Crystal & System & Method & Remark & Result \\
\hline
thermal ALD of Al3Ta on Al-terminated Al3Ta(110) from Ta(N(CH3)2)5, then Al(N(CH3)2)3, then H2 & doses: 10 Pa for 2 s then 100 Pa for 10 s then 100 Pa for 10 s, with 5 s purges & a mean-field microkinetic model on RPBE//rev-vdW-DF2 (worse than guessing on published processes) & this model missed its lab check; the model has no sink for the precursor's carbon, so any that stays limits growth; the cycles deposit an excess of the co-reactant's metal; the co-reactant alone keeps depositing its own metal & net Al growth per cycle (400 °C) 4.0 atoms/nm²; net Ta growth per cycle (400 °C) 0.00 atoms/nm² \\
thermal ALD of TiAl on Al-terminated γ-TiAl(110) from Ti(N(CH3)2)4, then Al(C2H5)3 & doses: 10 Pa for 2 s then 100 Pa for 10 s, with 5 s purges & a mean-field microkinetic model on rev-vdW-DF2 (worse than guessing on published processes) & this model missed its lab check; the model has no sink for the precursor's carbon, so any that stays limits growth; saturation is unsure, as dense layers rebuild the surface; no growth of TiAl, with solid TiC favoured; that may be false, as this functional puts deposition too far uphill; not yet steady & net Al growth per cycle (200 °C) 0.055 atoms/nm²; net Ti growth per cycle (200 °C) 0.00 atoms/nm² \\
RhAl-on-RhAl(110) thermal ALD (Al/Rh-terminated starting surface, RhH(PF$_{3}$)$_{4}$ pulse, then Al(CH$_{3}$)$_{3}$ pulse, then H$_{2}$ pulse) & doses: 10 Pa for 2 s then 100 Pa for 10 s then 100 Pa for 10 s, with 5 s purges & a mean-field microkinetic model on r2SCAN+rVV10//rev-vdW-DF2 (worse than guessing on published processes) & this model missed its lab check; growth from the precursor alone may be false; no growth of RhAl, with solid Rh2P favoured; that may be false, as this functional puts deposition too far uphill; not yet steady & net Al growth per cycle (100 °C) 0.00 atoms/nm²; net Rh growth per cycle (100 °C) 0.10 atoms/nm² \\
AB-type thermal ALD of IrAl on Al/Ir-terminated IrAl(110) (A = IrH(PF$_{3}$)$_{4}$, B = Al(CH$_{3}$CH(CH$_{2}$)CH$_{3}$)3) & doses: 10 Pa for 2 s then 100 Pa for 10 s, with 5 s purges & a mean-field microkinetic model on rev-vdW-DF2 (worse than guessing on published processes) & this model missed its lab check; growth from the precursor alone may be false; no growth of IrAl, with solid C favoured; that may be false, as this functional puts deposition too far uphill; the co-reactant alone keeps depositing its own metal; not yet steady & net Al growth per cycle (300 °C) 0.52 atoms/nm²; net Ir growth per cycle (300 °C) 0.00 atoms/nm² \\
thermal ALD of NiAl on Al/Ni-terminated NiAl(110) from Ni(PF3)4, then Al(CH3)2Cl, then H2 & doses: 10 Pa for 2 s then 100 Pa for 10 s then 100 Pa for 10 s, with 5 s purges & a mean-field microkinetic model on RPBE//rev-vdW-DF2 (worse than guessing on published processes) & this model missed its lab check; saturation is unsure, as dense layers rebuild the surface; no growth of NiAl; that may be false, as this functional puts deposition too far uphill & net Al growth per cycle (100 °C) 0.00 atoms/nm²; net Ni growth per cycle (100 °C) 0.00 atoms/nm²; net Al growth per cycle (400 °C) 0.00 atoms/nm²; net Ni growth per cycle (400 °C) 0.00 atoms/nm² \\
thermal ALD of CuAl2 on Al-terminated θ-CuAl2(001) from [CuCl]3, then Al(CH3)3, then H2 & doses: 10 Pa for 2 s then 100 Pa for 10 s then 100 Pa for 10 s, with 5 s purges & a mean-field microkinetic model on optB88-vdW//rev-vdW-DF2 (worse than guessing on published processes) & this model missed its lab check; growth from the precursor alone may be false; saturation is unsure, as dense layers rebuild the surface; self-limited growth, off the film's composition, with solid C favoured & net Al growth per cycle (300 °C) 0.60 atoms/nm²; net Cu growth per cycle (300 °C) 5.3 atoms/nm² \\
thermal ALD process for RuAl with RuH$_{2}$(PF$_{3}$)$_{4}$ as the first precursor and Al(CH$_{3}$)$_{3}$ as the second reactant on Al-terminated RuAl(100) & doses: 10 Pa for 2 s then 100 Pa for 10 s, with 5 s purges & a mean-field microkinetic model on rev-vdW-DF2 (worse than guessing on published processes) & this model missed its lab check; growth from the precursor alone may be false; no growth of RuAl, with solid AlP favoured; that may be false, as this functional puts deposition too far uphill; not yet steady & net Al growth per cycle (300 °C) 0.041 atoms/nm²; net Ru growth per cycle (300 °C) 0.0091 atoms/nm² \\
thermal atomic layer deposition of Al$_{3}$Ti on Al-terminated Al$_{3}$Ti(110) using TiCl$_{4}$ followed by Al(CH$_{3}$CH(CH$_{2}$)CH$_{3}$)3 & doses: 10 Pa for 2 s then 100 Pa for 10 s, with 5 s purges & a mean-field microkinetic model on optB88-vdW//rev-vdW-DF2 (worse than guessing on published processes) & this model missed its lab check; the cycles deposit an excess of the co-reactant's metal, off the film's composition; the amount may depend on the film's assumed reach; the co-reactant alone keeps depositing its own metal & net Al growth per cycle (200 °C) 970 atoms/nm²; net Ti growth per cycle (200 °C) 8.5 atoms/nm² \\
thermal ALD of Al3Sc on Al/Sc-terminated Al3Sc(111) from ScCl3, then AlH3(N(CH3)3) & doses: 10 Pa for 2 s then 100 Pa for 10 s, with 5 s purges & a mean-field microkinetic model on RPBE//rev-vdW-DF2 (worse than guessing on published processes) & this model missed its lab check; some by-products' volatility is assumed; saturation is unsure, as dense layers rebuild the surface; the cycles deposit an excess of the co-reactant's metal, off the film's composition; the amount may depend on the film's assumed reach; the co-reactant alone keeps depositing its own metal & net Al growth per cycle (400 °C) 9.1e+06 atoms/nm²; net Sc growth per cycle (400 °C) 4.8 atoms/nm² \\
AB-type thermal CoAl ALD on Al/Co-terminated CoAl(110) with CoCl$_{2}$ as pulse A and AlH$_{3}$(N(CH$_{3}$)$_{3}$) as pulse B & doses: 10 Pa for 2 s then 100 Pa for 10 s, with 5 s purges & a mean-field microkinetic model on rev-vdW-DF2 (worse than guessing on published processes) & this model missed its lab check; growth from the precursor alone may be false; growth, off the film's composition, with solid C favoured; the amount may depend on the film's assumed reach; the co-reactant alone keeps depositing its own metal; growth may be false, as a reactant would probably just condense & net Al growth per cycle (100 °C) 12 atoms/nm²; net Co growth per cycle (100 °C) 18 atoms/nm² \\